[DFT (r2SCAN)] Al₃La₃Ge₂ (Cmcm, No. 63): states at the Fermi level per eV per atom of its element (La 5d) = 0.91, states at the Fermi level per eV per atom of its element (La 4f) = 0.089, states at the Fermi level per eV per atom of its element (Al 3p) = 0.28, states at the Fermi level per eV per atom of its element (Ge 4s) = 0.032, states at the Fermi level per eV per atom of its element (Ge 4p) = 0.16
[DFT (r2SCAN)] ordered Sc₃.₅In₁.₅N (Cmmm, No. 65): mean Bader charge (Sc) = 1.45 e, mean Bader charge (In) = -2.01 e, mean Bader charge (N) = -2.07 e
[DFT (r2SCAN)] CuGd₃SiS₇ (P6₃, No. 173): net moment = 0.6 μB/atom
[r2SCAN+rVV10] LaAsSe (Pnma, No. 62): quadrupole coupling size (As) = 250 MHz, highest NQR line (As) = 127 MHz, field gradient Vzz (Se) = -2.80 ×10²¹ V/m², field gradient's asymmetry (Se) = 0.79